First-principles data

FrRuF6 (space group R-3m) | r²SCAN | ΔE to next CB (same spin) 0.00 eV | energy separation to the next valence band of the same spin 0.00 eV
Sc$_{2}$ZnAl$_{2}$ (space group P4/mbm) | r²SCAN | V$_{zz}$(Sc) -3.26 ×10²¹ V/m² | EFG asymmetry (Sc) 0.28 | Sc quadrupolar coupling magnitude 17.3 MHz | position of the highest-frequency peak in the scandium NQR spectrum 3.68 MHz | V$_{zz}$(Zn) -0.05 ×10²¹ V/m² | EFG asymmetry (Zn) 0.00
Ca2La2PdPt2 (space group C2/m) | r²SCAN | cell volume per atom 28.6 A^3/atom
Ac$_{2}$CoPuO$_{8}$ (space group P$\bar{1}$) | r2SCAN+U | magnetization M 0.25 μB/atom
Na$_{2}$LiIrBr$_{6}$ (space group R3) | r2SCAN + SOC | magnitude of the valence-band spin splitting 15 meV | conduction band spin-splitting energy 6 meV
open-framework Si (Si24) | r²SCAN | C$_{11}$ 185 GPa | C$_{12}$ 51.1 GPa | C$_{13}$ 34.0 GPa | C$_{22}$ 154 GPa | C$_{23}$ 62.6 GPa | C$_{33}$ 188 GPa
BiSbF$_{8}$ (space group P2$_{1}$/m) | r2SCAN+rVV10 | C$_{11}$ 46.0 GPa | C$_{12}$ 24.5 GPa | C$_{13}$ 29.9 GPa | C$_{22}$ 57.6 GPa | C$_{23}$ 31.3 GPa | C$_{33}$ 74.1 GPa
LaYO$_{2}$(CN$_{2}$) (space group P3m1) | HSE | computed minimum direct band gap 5.14 eV | computed band gap in the presence of spin-orbit coupling 5.09 eV